Simulation summary

Compound & Symmetry & System & Method & Remark & Result \\
\hline
GaAs (gallium arsenide) & - & Si–Sn defect pair (Si$_{\mathrm{As}}$–Sn$_{\mathrm{Ga}}$) & HSE06 & - & association energy (positive means attraction) for p-type limit, E$_F$ = E$_v$ 0.54 eV; association energy (positive means attraction) for E$_F$ = E$_v$ + E$_g$/2 0.54 eV; association energy (positive means attraction) for n-type limit, E$_F$ = E$_c$ 0.54 eV; association energy (positive means attraction) for neutral pair from neutral constituents 1.89 eV \\
HfZrO$_4$ (HZO) & Pc, no. 7 & Al–Y defect pair (Al$_{\mathrm{Hf}}$–Y$_{\mathrm{Hf}}$), an ordered alloy & HSE06 & the host may rearrange around Al_Hf–Y_Hf(0); the host may rearrange around Al_Hf(+1); the host may rearrange around Y_Hf(+1) & association energy (positive means attraction) for Fermi level at the host's own trapped hole's level 1.05 eV \\
monoclinic hafnium oxide & P2$_1$/c, no. 14 & S–Si defect pair (S$_{\mathrm{O}}$–Si$_{\mathrm{Hf}}$) & HSE06 & the host may rearrange around S_O–Si_Hf(+8); S_O–Si_Hf(+8) may not be converged; S_O(+8) may not be converged; a level of S_O–Si_Hf may be missing & association energy (positive means attraction) for S$_{\mathrm{O}}^{+8}$ + Si$_{\mathrm{Hf}}^{0}$ → (S$_{\mathrm{O}}$-Si$_{\mathrm{Hf}}$)$^{+8}$ 3.41 eV \\
α-Al2O3 & R-3c & Ga on Al's site next to Mg on Al's site & PBE0 & - & association energy (positive means attraction) for Ga$_{\mathrm{Al}}^{+1}$ + Mg$_{\mathrm{Al}}^{+1}$ → (Ga$_{\mathrm{Al}}$-Mg$_{\mathrm{Al}}$)$^{+2}$ 0.06 eV; association energy (positive means attraction) for Ga$_{\mathrm{Al}}^{0}$ + Mg$_{\mathrm{Al}}^{+1}$ → (Ga$_{\mathrm{Al}}$-Mg$_{\mathrm{Al}}$)$^{+1}$ 0.03 eV; association energy (positive means attraction) for Ga$_{\mathrm{Al}}^{0}$ + Mg$_{\mathrm{Al}}^{0}$ → (Ga$_{\mathrm{Al}}$-Mg$_{\mathrm{Al}}$)$^{0}$ 0.04 eV; association energy (positive means attraction) for Ga$_{\mathrm{Al}}^{0}$ + Mg$_{\mathrm{Al}}^{-1}$ → (Ga$_{\mathrm{Al}}$-Mg$_{\mathrm{Al}}$)$^{-1}$ 0.01 eV \\
ZrSiO$_4$ (zirconium silicate) & I4$_1$/amd, no. 141 & Al–Al defect pair (Al$_{\mathrm{Si}}$–Al$_{\mathrm{Si}}$) & HSE06 & - & association energy (positive means attraction) for E$_F$ = E$_v$ + E$_g$/2 -0.23 eV; association energy (positive means attraction) for Fermi level at the host's own trapped electron's level -0.23 eV; association energy (positive means attraction) for neutral pair from neutral constituents 0.88 eV \\
α-quartz silica & P3$_2$21, no. 154 & B–Ga defect pair (B$_{\mathrm{Si}}$–Ga$_{\mathrm{Si}}$) & r2SCAN & the host may rearrange around B_Si–Ga_Si(0) & association energy (positive means attraction) for B$_{\mathrm{Si}}^{0}$ + Ga$_{\mathrm{Si}}^{0}$ → (B$_{\mathrm{Si}}$-Ga$_{\mathrm{Si}}$)$^{0}$ 0.82 eV \\
monoclinic gallium oxide & - & H–O defect pair (H$_{\mathrm{i}}$–O$_{\mathrm{i}}$) & HSE06 & the host may rearrange around H_i–O_i(0) & association energy (positive means attraction) for neutral pair from neutral constituents 1.39 eV \\
AlN (aluminum nitride) & - & O–vacancy defect pair (O$_{\mathrm{N}}$–Va$_{\mathrm{Al}}$) & r2SCAN & v_Al can rearrange into a lower defect & association energy (positive means attraction) for O$_{\mathrm{N}}^{+1}$ + Va$_{\mathrm{Al}}^{0}$ → (O$_{\mathrm{N}}$-Va$_{\mathrm{Al}}$)$^{+1}$ 1.14 eV; association energy (positive means attraction) for O$_{\mathrm{N}}^{+1}$ + Va$_{\mathrm{Al}}^{-1}$ → (O$_{\mathrm{N}}$-Va$_{\mathrm{Al}}$)$^{0}$ 2.12 eV; association energy (positive means attraction) for O$_{\mathrm{N}}^{+1}$ + Va$_{\mathrm{Al}}^{-2}$ → (O$_{\mathrm{N}}$-Va$_{\mathrm{Al}}$)$^{-1}$ 2.58 eV; association energy (positive means attraction) for O$_{\mathrm{N}}^{+1}$ + Va$_{\mathrm{Al}}^{-3}$ → (O$_{\mathrm{N}}$-Va$_{\mathrm{Al}}$)$^{-2}$ 3.01 eV \\
GaN (gallium nitride) & - & Si–Zn defect pair (Si$_{\mathrm{Ga}}$–Zn$_{\mathrm{Ga}}$) & HSE06 & - & association energy (positive means attraction) for Si$_{\mathrm{Ga}}^{+1}$ + Zn$_{\mathrm{Ga}}^{-1}$ → (Si$_{\mathrm{Ga}}$-Zn$_{\mathrm{Ga}}$)$^{0}$ 0.56 eV \\
molybdenite (molybdenum disulfide) & P6$_3$/mmc, no. 194 & N–Se defect pair (N$_{\mathrm{S}}$–Se$_{\mathrm{S}}$) & HSE06 & N_S–Se_S(-1) has its parts in two layers & association energy (positive means attraction) for E$_F$ = E$_v$ + E$_g$/2 0.03 eV; association energy (positive means attraction) for n-type limit, E$_F$ = E$_c$ 0.03 eV \\
cubic yttrium oxide & Ia$\bar{3}$, no. 206 & Ge–Si defect pair (Ge$_{\mathrm{Y}}$–Si$_{\mathrm{Y}}$) & HSE06 & some electrons of Ge_Y(-3) may be the host's own; some electrons of Si_Y(-2) may be the host's own & association energy (positive means attraction) for n-type limit, E$_F$ = E$_c$ -0.38 eV \\
C (carbon) & Fd$\bar{3}$m, no. 227 & O–S defect pair (O$_{\mathrm{C}}$–S$_{\mathrm{C}}$) & HSE06 & O_C–S_C(-1) has rearranged away from the named sites & association energy (positive means attraction) for O$_{\mathrm{C}}^{-1}$ + S$_{\mathrm{C}}^{0}$ → (O$_{\mathrm{C}}$-S$_{\mathrm{C}}$)$^{-1}$ 5.99 eV \\